With r²SCAN, we obtain for tetragonal Pt8PTe7 in No. 115 a density of 10.05 g/cm³, an energy above competing phases of 139 meV/atom, a cohesive energy of 4.32 eV/atom and a states at Fermi level of 0.32 per eV per atom. With r2SCAN+rVV10, we obtain for hexagonal barium telluride in No. 194 a density of 5.06 g/cm³, an energy above competing phases of 42 meV/atom and a cohesive energy of 4.44 eV/atom. When BaTe (Fm-3m) is measured, the cohesive energy is 707 kJ/mol, or 3.66 eV per atom (heats of formation). When BaTe (phase not stated) is measured, the density is 5.13 g/cm³ (cubic). With r²SCAN, we obtain for rhombohedral ytterbium zirconium niobium carbide (Yb2Zr4Nb4C9) in No. 166 a density of 7.82 g/cm³, an energy above competing phases of 6 meV/atom, a cohesive energy of 7.11 eV/atom and a states at Fermi level of 0.41 per eV per atom. Calculations on palmierite-type strontium orthovanadate with r²SCAN yield a density of 4.48 g/cm³, an energy above competing phases of -90 meV/atom and a cohesive energy of 6.01 eV/atom.